Calculated properties

Task: estimate the r2SCAN result for Sr3Ga2P4 (C2/c, No. 15).
Answer: electron effective mass along the b axis 0.35 m_0, electron mass in a direction 9° away from the perpendicular to the b–c plane 0.67 m_0 and effective electron mass at 9° to the c direction 0.82 m_0

Q: What does r2SCAN give for BaNb2V2O11 (R-3m, No. 166)?
A: The electron mass m* in the basal (ab) plane is 0.87 m_0 and the electron effective mass m_e* along the c direction is 3.2 m_0.

Q: What does r2SCAN+rVV10 give for C12H13N3O5 (P-1)?
A: The m_e* (3° from [111]) is 3.9 m_0, the electron mass in a direction 21° away from the perpendicular to the b–c plane is 5.5 m_0 and the m_e* (19° from [01−1]) is 18 m_0.

Task: estimate the r2SCAN result for RbTlHg2F8 (P2/m, No. 10).
Answer: electron mass in a direction 23° away from the perpendicular to the b–c plane 0.54 m_0, electron effective mass along the b axis 0.80 m_0 and m_e* (10° from [10−1]) 0.83 m_0

Q: What does r2SCAN+rVV10 give for Tl2CN2 (P-1, No. 2)?
A: The m_e* (13° from [111]) is 0.53 m_0, the conduction-band effective mass at 6° from the a axis is 0.70 m_0 and the m_e* (30° from [110]) is 1.1 m_0.

Q: What does r2SCAN+rVV10 give for YCuTe2 (P2/m, No. 10)?
A: The effective mass of electrons in the [10−1] direction is 0.22 m_0, the m_e* (5° from [101]) is 0.36 m_0 and the electron effective mass along the b axis is 0.46 m_0.

Task: estimate the r2SCAN+rVV10 result for AgBiSe2 (P-3m1).
Answer: electron mass m* in the basal (ab) plane 0.14 m_0 and electron effective mass m_e* along the c direction 0.82 m_0

Q: What does r2SCAN+U give for Rb3Fe(PO4)2 (C2/m, No. 12)?
A: The electron effective mass along a is 3.9 m_0 and the electron effective mass along the b axis is 11 m_0.